## Hf3Ta2NbC6 in P-3m1
DFT (LDA) results
theoretical energy gap: 0.00 eV

## YScCu₂Te₄ in P2/m
DFT (r2SCAN) results
me*: 0.34 m_0

## NaMgRhH₆ in F4̄3m
TPSSh results
theoretical energy gap: 3.92 eV

## ordered CsGaBr₀.₅Cl₂.₅ in P1
DFT (LDA) results
remark: doubtful: it includes the strain energy of another functional's geometry
CsGaCl₃–CsGaBr₃ mixing energy (P1̄ endmembers as reference): 2.191 meV atom⁻¹

## Sc2InYN4 in C2/m
PET-OMat-S (machine-learned potential) results
G_VRH: 107.7 GPa
aggregate Young's modulus Y (VRH): 267.1 GPa
polycrystalline Poisson's ratio ν (Hill average): 0.241
aggregate compressional wave velocity VP: 7.428 km/s
S-wave velocity of the polycrystalline material: 4.341 km/s
θD from the mean sound velocity: 614.2 K

## Ti₆PdPt in Pm3̄
HISS results
S-wave velocity of the polycrystalline material: 2.410 km/s
θD from the mean sound velocity: 323.1 K

## rhombohedral LaFeO₃ in R3̄c
DFT (r2SCAN) results
net magnetic moment μ: 0.99 μ_B/atom
experiment: LaFeO3 (orthorhombic perovskite, Pnma): saturation moment per atom = 0.0088 μB (single crystal, in a saturating field, weak ferromagnetic moment of canted antiferromagnet, bulk)

## Ni₂AuGa in Fm3̄m
BEEF-vdW results
remark: without LO-TO splitting
highest Γ-point phonon frequency: 198 cm⁻¹